First-principles data

Q: What does HSE06 give for a (11-20)-oriented slab of IrCo2Ni (around 8 angstroms thick, outermost cobalt swapped out for platinum) (remark: doubtful: the cells may differ in a second way, such as a distortion that only some of them made, so their differences needn't come from the stated change)?
A: The work function Φ is 4.45 eV.

Task: estimate the r²SCAN result for BaSrCdAs2 in Cmc21, #36.
Answer: volume per atom 30.6 Å³/atom